Calculated properties

With HSE06 + SOC, we obtain for the Mg$_{0.3125}$Hg$_{0.6875}$Te/Mg$_{0.4375}$Cd$_{0.5625}$Te interface, coherently strained to (001)-oriented CdTe an electron barrier from the first layer into the second of 0.980 eV, a hole barrier from the first layer into the second of 0.436 eV, a calculated first layer's gap of 0.524 eV and a calculated second layer's gap of 1.94 eV.
With r2SCAN+rVV10, we obtain for orthorhombic ZrSi(111) on an orthorhombic YF$_{3}$(010) substrate (remark: this method failed a lab check: work of separation) a work of separation of 0.808 J/m².
Calculations on Im-3m Nb(110) on P63/mmc MgMoN2(10-10) with r2SCAN+rVV10 with HSE06 band edges (remark: this method failed a lab check: a barrier's change between two metals on one substrate) yield an electron barrier of 1.30 eV and a hole barrier of -0.0227 eV.
Calculations on P-3m1 Sb2Te(0001) on P63/m Sr3GaN3(0001) with r2SCAN+rVV10 with HSE06 band edges (remark: this method failed a lab check: a barrier's change between two metals on one substrate) yield an electron barrier of 0.743 eV and a hole barrier of 0.678 eV.